First-principles data

With r2SCAN+rVV10, we obtain for the reaction O-[C4H12NSi]* + MoO2Cl2 → O-MoO2Cl* + [C4H12NSi]Cl at a full inhibitor layer of bis(dimethylamino)dimethylsilane (bound by SiMe2(NMe2)2 + H* → SiC4H12N* + C2H7N; 1.7 per nm²), less one molecule per cell, on amorphous HfO2 film surface with an areal OH density of 6.7/nm² (surface cell area 1.19 nm²) (remark: one patch of a glass that a learned potential made) a q_Bader of the reacting O atom at the transition state of -1.25 e, a q_Bader of the reacting Si atom at the transition state of 2.98 e, a q_Bader of the reacting Mo atom at the transition state of 2.63 e and a q_Bader of the reacting Cl atom at the transition state of -0.72 e.